substrate-free HfO2 film with a thickness of 8 cation layers, cut parallel to the (101) plane of the polar Pca21 crystal, P_s along c, 2 × (F⁻ adsorbed on the + face, F replacing O on the − face) per cell of area 36 Å² by LDA on r2SCAN+rVV10 geometries (remark: not checked against measurements; includes the effect of the field from its faces' net charge; the bare film is only metastable; it may have no barrier to the lower form; only metastable) => energy change from the bare film (per pair of charges put on the faces, taking up HF and giving off H2O, negative if favorable) -2.959 eV